Computed values

When a free-standing 0.64 nm thick (001) film of orthorhombic titanium disilicide (#70) (axes a, b, c in increasing length, film of 3 atomic layers with an ordered O adsorbate layer of 5.1 atoms per nm² on top, conduction along [1-10] at 300 K) is calculated with PBEsol on rescaled r2SCAN geometries (remark: not checked against measurements), the ballistic conductance per unit width at E − EF = -0.2 eV is 2.00 G₀/nm, the ballistic conductance per unit width at E − EF = -0.1 eV is 1.89 G₀/nm, the ballistic conductance per unit width at E − EF = +0.1 eV is 2.97 G₀/nm and the ballistic conductance per unit width at E − EF = +0.2 eV is 3.53 G₀/nm. When the reaction AlMe3 → AlMe2* + Me* (AlMe3 = trimethylaluminium) at a full inhibitor layer of acetic acid (bound by AcOH + OH* → C2H3O2* + H2O; 5.4 per nm²), less one molecule per cell, on amorphous Al₂O₃ surface bearing 7.2 OH groups per nm² (1.11 nm² periodic slab model) is calculated with rev-vdW-DF2//r2SCAN+rVV10 (remark: not checked against measurements; one patch of a glass that a learned potential made; other bonds change too; the reference layer relaxed to a lower form; the slab has a lower form), the final-state energy with products adsorbed, relative to reactants at infinite separation is 0.46 eV. We ran RPBE on rescaled rev-vdW-DF2 geometries on Zn in place of one Nb atom in the top plane of the Nb(110) surface (remark: the same calculation in rev-vdW-DF2 missed its lab check on pure metals) and found that its E_sub (Zn replacing Nb, solid Zn and Nb as references) is -0.46 eV and its segregation energy relative to the equivalent site 4.6 Å below the surface (negative if this site is favored) is -0.51 eV. We ran PBEsol ΔSCF on r2SCAN+rVV10 geometries on a Cl atom (bonded to Al and 2 Ru of the surface; one of 2 alike) of reacted SiMe2Cl2 (split into C2H6Si (on Ru) and 2 × Cl (on Al and Ru)) on clean RuAl(110) (areal coverage of 1.00 per square nanometer) (remark: not checked against measurements; other products may be lower) and found that its core-level Cl 2p3/2 binding-energy shift (relative to Cl bonded to Si in gaseous SiMe2Cl2, after adding the adsorbate-free surface's work function) is -2.06 eV. We ran r2SCAN+rVV10//rev-vdW-DF2 on the reaction Ta(NH)F3* → Ta(NH)F2* + F* on N-terminated ε-TaN(10-11) (remark: this method puts whole depositions too far uphill) and found that its ΔE_rxn (species adsorbed separately) is -0.49 eV. When the reaction BuNH2 → C4H10N* + H* (by C-H scission, with the H going to the surface's N; BuNH2 = butylamine) on clean TiN(100) (1.16 nm² periodic slab model) is calculated with optB88-vdW//r2SCAN+rVV10 (remark: r2SCAN+rVV10 missed its lab check on barriers), the ETS − EIS, with the adsorbed state as initial state (IS) is 1.43 eV and the ETS relative to the separated reactants is 0.11 eV. When the reaction Si-H* + RuCpEt(CO)2 → Si-Ru(C5H5)(CO)2* + C2H6 (RuCpEt(CO)2 = dicarbonyl(cyclopentadienyl)(ethyl)ruthenium) on Si(100)-(2×1) with H-Si-Si-H surface dimers (one H per dimer atom) (10 Pa gas pressure, 1.18 nm² cell) is calculated with transition-state theory on r2SCAN+rVV10 (remark: this method missed its lab check on sticking probabilities; a lower path may exist; with estimated vibrations), the log10 of the net rate per site in s⁻¹ at 150 °C, for this reaction in the absence of competing ones is -18.8, the log10 of the net rate per site in s⁻¹ at 250 °C, for this reaction in the absence of competing ones is -15.3, the log10 of the net rate per site in s⁻¹ at 350 °C, for this reaction in the absence of competing ones is -12.8 and the log10 of the net rate per site in s⁻¹ at 450 °C, for this reaction in the absence of competing ones is -11.0. We ran CCSD(T)//ωB97X-D3(BJ) on the gas-phase DEA reaction RhH₃ + e⁻ → RhH₂ + H⁻ (remark: not checked against measurements) and found that its thermodynamic energy threshold E_thr at 0 K is 2.22 eV. When the O atom (of those within 4 Å) whose 1s level changes most at an O vacancy (charge 0) in a-InGaZnO₄ is calculated with LAK with a full core hole on r2SCAN geometries (remark: such values missed their lab check; a learned potential made the glass; some sites may ionize in a larger cell; some sites include a lasting rearrangement of the glass), the shift in the centre of gravity of the O K-edge absorption with respect to the same atom in the absence of the defect, mean across 64 sites is -0.06 eV, the O K-edge XANES centroid shift vs. the same atom without the defect (min of 64 sites) is -0.56 eV, the defect-induced shift of the O K-edge XAS centroid for the same atom (highest of 64 sites) is 0.63 eV, the 1σ spread in the O K-edge centroid shift across 64 sites is 0.22 eV, the O K-edge absorption centroid shift relative to the same atom without the defect, averaged over the 3 sites coordinated by 2 Ga and 1 Zn is -0.19 eV and the O K-edge absorption centroid shift relative to the same atom without the defect, averaged over the 6 sites coordinated by 1 Ga and 2 Zn is 0.11 eV. When the point defect As_Se in cristobalite-like germanium(IV) selenide (#122) is calculated with DD-RSH-CAM (remark: this method missed its lab check on levels), the FWHM at 300 K of the luminescence from hole capture by a centre of charge -1 is 0.30 eV. When the gas-phase dissociative ionization e⁻ + CHF2CF2CH2F → CH2FCF2⁺ + CHF2 + 2 e⁻ (parent molecule: 1,1,2,2,3-pentafluoropropane) is calculated with ωB97M-V//ωB97X-D3(BJ), the thermodynamic energy threshold E_thr at 0 K is 12.18 eV. We ran DD-PBE0 on HSE06 geometries on Nᵢ-Hᵢ in 2H-aluminium nitride (charge +1, spin 1/2, about C1 symmetry, nucleus: N with 1 H at 1.03 Å, 1 N at 1.34 Å and 2 Al at 1.90 to 1.93 Å, part of the defect, 1.34 Å from the atom with the most spin) and found that its isotropic hyperfine parameter A_iso of ¹⁴N is 2.25 MHz, its ¹⁴N anisotropic hyperfine constant b (A∥ = a + 2b) is 11.6 MHz, its quadrupolar coupling constant CQ for nitrogen-14 is 3.44 MHz and its N↑ − N↓ in the atom's Voronoi cell is 0.171 electrons. When an inhibitor layer of benzaldehyde (bound by benzaldehyde + H* → C7H7O*) on amorphous SiO₂ surface bearing 4.1 OH groups per nm² (1.45 nm² periodic slab model) is calculated with optB88-vdW//r2SCAN+rVV10 (remark: r2SCAN+rVV10 missed its lab check on layers' densities and losses; one patch of a glass that a learned potential made; the slab has a lower form; this layer may not form), the θ_sat, until sites run out or further molecules gain over 0.5 eV less than the first is 3.4 molecules per nm². When the gas-phase dissociative electron attachment e⁻ + SnCl(OMe) → Sn(OMe)⁻ + Cl is calculated with PBE0-D3(BJ)//ωB97X-D3(BJ) (remark: not checked against measurements), the thermodynamic energy threshold E_thr at 0 K is 3.17 eV. When the band of the antisymmetric N-H stretch of weakly hydrogen-bonded NH2 bonded to Si (one mode per cell) at the reacting site after the step N-MoCl4* + NH3 → N-MoCl3(NH2)* + HCl (earlier: MoCl5 binds at N-H and loses Cl as HCl; one surface proton had also moved) on β-Si₃N₄(0001) (NH₂: 6.0 nm⁻², NH: 6.0 nm⁻²) (slab model with a cell area of 1.5 nm²) is calculated with rev-vdW-DF2 (remark: such values missed their lab check in r2SCAN+rVV10; the product may have lower forms), the ω_harm is 3463 cm-1. When the intrinsic stacking fault (ISF) on (111) in random fcc Ir₀.₇₅Pt₀.₂₅ (no segregation) is calculated with r²SCAN (remark: this method missed its lab check), the SFE is 401 mJ/m². We ran LDA on PBEsol geometries on randomly placed interstitial C atoms in CuAl2 (I4/mcm) (11.9 per 100 lattice sites) and found that its N(EF) is 0.25 states/(eV atom). We ran rev-vdW-DF2 on one Cs atom on free-standing monolayer 1H-TaS2 with one S vacancy in the upper face (where it lands from above) and found that its Bader charge of Cs is 0.88 e, its Cs magnetic moment (Hirshfeld) is 0.00 Bohr magnetons, its net magnetic moment (spin) is 0 Bohr magnetons, its shortest Cs–S interatomic distance is 3.78 Å and its shortest Cs–Ta interatomic distance is 4.24 Å. When an isolated pair of neutral He and S atoms (lowest electronic state found, head-on collision, by centre-of-mass energy) is calculated with scalar-relativistic PBE0 (remark: not checked against measurements), the classical turning point at 1 eV is 1.813 Å, the classical turning point at 3 eV is 1.205 Å, the classical turning point at 10 eV is 0.929 Å, the classical turning point at 30 eV is 0.730 Å, the classical turning point at 100 eV is 0.523 Å and the classical turning point at 300 eV is 0.3393 Å. We ran r2SCAN+rVV10//rev-vdW-DF2 on SiCl₂OH* → SiClOH* + Cl* on the Si-terminated Mo₃Si(110) surface (remark: not checked against measurements) and found that its ΔE_rxn (species adsorbed separately) is 0.12 eV. We ran r2SCAN+rVV10 on a surface Ir atom (bonded to 9 Ir, and to F of the adsorbate; 1.2 Å below the adsorbate-free surface's top heavy atom; one of 3 alike) beside reacted ClF3 (split into Cl (on Ir) and 3 × F (on Ir)) on Ir(111) slab with a p(2×2) array of O adatoms in threefold fcc positions (¼ monolayer) (areal coverage of 0.98 per square nanometer) (remark: other products may be lower) and found that its min. Ir-Ir bond distance is 2.68 Å, its maximum Ir–Ir bond length is 2.74 Å and its surface–adsorbate Ir–F bond length is 1.94 Å. When bond scission in COH* to give OH* and a carbon adatom on the Si-terminated IrSi(011) facet (axes ordered b < a < c) is calculated with r2SCAN+rVV10//rev-vdW-DF2 (remark: the same calculation in rev-vdW-DF2 missed its lab check), the activation energy from the adsorbed reactant is 1.03 eV. When a substitutional Bi impurity at the Al site in zinc-blende aluminum arsenide (F-43m, no. 216) (using elemental reference phases for the atomic chemical potentials) is calculated with HSE06 (remark: not checked against measurements), the defect formation enthalpy with the Fermi energy at midgap is 2.79 eV, the stable charge state q at midgap EF is 1 e, the formation energy at the VBM for charge state +2 is 1.20 eV, the formation energy at the VBM for charge state +1 is 1.75 eV and the formation energy at the VBM for charge state 0 is 2.82 eV. When CCCC adsorbed on Al/Ni-terminated NiAl(110) is calculated with rev-vdW-DF2, the shortest C–Al bond length between adsorbate and surface is 1.99 Å, the shortest C–Ni bond length between adsorbate and surface is 2.05 Å and the r_max(C–C), adsorbate-internal bonds is 1.35 Å. When an O atom (bonded to 1 In, 1 Ga and 1 Zn; 2.75 Å from the defect) at an O vacancy holding two H (charge 0; as two H on metals; the missing O was bonded to 4 In; nearest metals In at 1.9 Å, In at 2.4 Å, In at 2.6 Å, In at 3.5 Å and In at 3.6 Å) in In-Ga-Zn oxide (amorphous, 2:1:1 metal atomic ratio) is calculated with r²SCAN (remark: not checked against measurements; a learned potential made the glass; includes a lasting rearrangement of the glass; with the core hole its sign may differ), the O 1s XPS binding energy shift (initial-state approximation) referenced to the mean of all O sites in the defect-free film is -0.07 eV and the ΔEB(O 1s, initial state) with respect to the same site in the defect-free cell is 0.17 eV. When a Si dangling bond (backed by two Si and one O) near the interface of HfO2 on Si(001) (0.6 Å into the Si from interface 2, the lower (001) face of Si against HfO2, total charge 0, reaction: Si-H → H in one of that atom's back bonds) is calculated with HSE06 (remark: one path at one site in one model; this method missed its lab check), the activation barrier in the forward direction is 2.09 eV, the ETS − EFS is 0.11 eV and the energy of the final state relative to the initial state is 1.98 eV. We ran HSE06 on r2SCAN+rVV10 geometries on Mg-substituted wurtzite ZnO (8.33% cation-site substitution) (no applied stress, one quasirandom Zn₄₄Mg₄O₄₈ supercell, lowest-energy route found for polarity inversion of 48 f.u., path unconstrained) and found that its theoretical energy gap (at the transition state) is 2.8 eV. We ran HSE06 on the Ti adatom defect in free-standing monolayer GaS (remark: not checked against measurements) and found that its binding energy of the free neutral atom to the sheet (positive if bound) is 2.00 eV. We ran transition-state theory on r2SCAN+rVV10 with PBEsol's prefactor on a lone rhodium adatom at a B step on Rh(111) whose edge has tantalum in every second site (remark: this method missed its lab check on barriers; the slab's magnetism may be an artefact; the added element's arrangement is assumed; the prefactor is assumed, and may be tenfold off) and found that its rate constant k(25 °C) per path for descent of the step by the exchange mechanism is 2.2e+09 s⁻¹, its rate constant k(100 °C) per path for descent of the step by the exchange mechanism is 9e+09 s⁻¹, its rate constant k(250 °C) per path for descent of the step by the exchange mechanism is 4.4e+10 s⁻¹ and its rate constant k(400 °C) per path for descent of the step by the exchange mechanism is 1.1e+11 s⁻¹. We ran PBE0-D3(BJ)//ωB97X-D3(BJ) on the gas-phase ion-pair formation e⁻ + Zn(iPr)2 → Zn(iPr)⁻ + iPr⁺ + e⁻ (remark: not checked against measurements) and found that its thermodynamic energy threshold E_thr at 0 K is 9.00 eV. When an isolated pair of neutral Cu and Mo atoms (lowest electronic state found, spin-unrestricted) is calculated with scalar-relativistic Hartree-Fock (remark: unlike r2SCAN's), the N↑ − N↓ at 1.3 Å separation is 5. When NO(ads) on Cu(111) (periodic surface cell of 0.9 square nanometres) is calculated with optB88-vdW//rev-vdW-DF2, the average E_ads at 1.1 adsorbates/nm², negative for exothermic adsorption is -1.20 eV, the average E_ads at 4.4 adsorbates/nm², negative for exothermic adsorption is -1.25 eV, the average E_ads at 6.7 adsorbates/nm², negative for exothermic adsorption is -1.21 eV, the average E_ads at 8.9 adsorbates/nm², negative for exothermic adsorption is -1.21 eV, the average E_ads at 11.1 adsorbates/nm², negative for exothermic adsorption is -1.16 eV and the average E_ads at 13.3 adsorbates/nm², negative for exothermic adsorption is -1.12 eV.